Within r2SCAN+rVV10, the etch step Cl2(g) → Cl (on a further Si) + Cl (on a further Si), with the surface's Si-Si parted (the first reaction of Cl2 near the Si-Si back bond of (*Si)SiF3; once the site has reacted with 2 F2) on Si(100)(2×1) with two F atoms per dimer (one on each Si) (1.18 nm² cell) (remark: this method missed its lab check on barriers; a lower path may exist; another bond may react more easily) is found to have an activation barrier (from the adsorbed state) of 0.48 eV, a transition-state energy (relative to the separated reactants) of 0.23 eV, a reverse barrier of 4.04 eV and an overall barrier (largest rise from any state to a later one) of 0.48 eV.